Computed values

r2SCAN with HSE06 band edges predicts that a beryllium atom occupying a lead lattice site (BePb) in tetragonal perovskite lead titanate has an only thermodynamically stable charge state of 0.00 e. DD-RSH-CAM predicts that interstitial Ar in BiSbTe3 (P2/m) (an ordered alloy) (remark: a lower state may be missing; this method missed its lab check) has an only thermodynamically stable charge state of 0.00 e. DFT-HSE06 gives a barium atom occupying a cadmium lattice site (BaCd) in wurtzite cadmium selenide (P6$_{3}$mc) (remark: a further charge may be stable) an only thermodynamically stable charge state of 0.00 e. DFT-HSE06 predicts that a hafnium atom occupying a titanium lattice site (HfTi) in anatase titanium dioxide (remark: a further charge may be stable) has an only thermodynamically stable charge state of 0.00 e. DFT-HSE06 gives a potassium interstitial (K$_{i}$) in cubic InAl$_{3}$As$_{4}$ (P$\bar{4}$3m) (chemically ordered alloy) (remark: the carriers may be the host's own; a lower state may be missing; a further charge may be stable; this method missed its lab check) an only thermodynamically stable charge state of 1 e. r2SCAN+rVV10 with HSE06 band edges predicts that a lead atom occupying a germanium lattice site (PbGe) in triclinic Ge$_{4}$SeS$_{3}$ (P$\bar{1}$) (alloy with ordered site occupancy, 2i crystallographic site with 3 adjacent sulfur atoms, 2.44 Å away on average) has an only thermodynamically stable charge state of 0.00 e. r2SCAN with HSE06 band edges gives an yttrium atom occupying an aluminum lattice site (YAl) in cubic Ga$_{7}$AlAs$_{8}$ (F$\bar{4}$3m) (chemically ordered alloy) an only thermodynamically stable charge state of 0.00 e. DD-RSH-CAM predicts that a manganese atom occupying a lead lattice site (MnPb) in rock-salt lead selenide (remark: this method missed its lab check) has an only thermodynamically stable charge state of 0.00 e. DD-RSH-CAM predicts that Er on In's site in wurtzite InN (P63mc) (remark: this method missed its lab check) has an only thermodynamically stable charge state of 0.00 e. DFT-HSE06 gives a cerium atom occupying an aluminum lattice site (CeAl) in tetragonal InAlP$_{2}$ (P$\bar{4}$m2) (remark: not checked against measurements) an only thermodynamically stable charge state of 0.00 e. DFT-HSE06 gives N on P's site in Ga3AlP4 (P-43m) (an ordered alloy) an only thermodynamically stable charge state of 0.00 e. r2SCAN with HSE06 band edges predicts that a scandium atom occupying an yttrium lattice site (ScY) in monoclinic YAl$_{3}$N$_{4}$ (Cm) (chemically ordered alloy) has an only thermodynamically stable charge state of 0.00 e. DD-RSH-CAM predicts that a palladium interstitial (Pd$_{i}$) in tetragonal GaAlSb$_{2}$ (P$\bar{4}$m2) (chemically ordered alloy) (remark: a lower state may be missing; a further charge may be stable; this method missed its lab check) has an only thermodynamically stable charge state of 0.00 e. DD-RSH-CAM predicts that a cobalt atom occupying a zinc lattice site (CoZn) in cubic MgZn$_{7}$Se$_{8}$ (F$\bar{4}$3m) (chemically ordered alloy, 4b site, 4 Se neighbors, mean bond length 2.47 Å) (remark: this method missed its lab check) has an only thermodynamically stable charge state of 0.00 e.